Simulation summary

interfacial N dangling bond backed by two Si and one Ga, with H added, in Si3N4 on the polar faces of GaN, 1.1 Å into the amorphous Si3N4 from interface 1, the Ga face, (0001), of GaN against Si3N4 / r²SCAN (remark: one site in one model; shallow levels aren't counted; a lower structure may be missing; a form with H as a separate proton is probably lower) / stable charge across the gap of GaN: 0.00 e
Ga on Al's site near the interface of Al2O3 on GaN(0001), 0.9 Å into the amorphous Al2O3 from interface 2, the N face, (000-1), of GaN against Al2O3, at a site bonded to 1 N + 3 O / HISS (remark: one site in one model; shallow levels aren't counted) / stable charge across the gap of GaN: 0.00 e